Calculated properties

With r2SCAN meta-GGA, we obtain for an O atom (bonded to 1 In and 2 Ga; to 3 Ga without the defect; 3.05 Å from the defect) at an O vacancy (charge +2; the missing O was bonded to 1 In and 2 Ga; nearest metals Ga at 2.1 Å, Ga at 2.4 Å, In at 2.5 Å, Ga at 3.6 Å and Ga at 3.6 Å) in amorphous In-Ga mixed oxide with a molar In-to-Ga ratio of 1:5 (remark: such values missed their lab check; a learned potential made the glass; includes a lasting rearrangement of the glass; the sign means little, as η is near 1) a quadrupole coupling C_Q of ¹⁷O of -5.40 MHz and a field-gradient asymmetry η of 0.97.
With rev-vdW-DF2//r2SCAN+rVV10, we obtain for the etch step (*O)SiF3 + H2O(g) → *OH + SiF3(OH)(g) (H2O breaking the last Si-O back bond; once the site has reacted with 2 HF) on a-SiO$_{2}$ slab carrying 1.4 free OH per nm² of surface (at the Si atom initially coordinated to three F at 1.56, 1.57 and 1.58 Å and one O at 1.59 Å, breaking the 1.59 Å bond, 1.45 nm² supercell) (remark: r2SCAN+rVV10 missed its lab check on barriers; a higher saddle may lie on the way; one patch of a glass that a learned potential made; one site of one small amorphous model; the surface is metastable, as it has a lower form) an activation barrier (from the adsorbed state) of 0.97 eV, a transition-state energy (relative to the separated reactants) of 0.42 eV and a reverse barrier (from the adsorbed products) of 0.78 eV.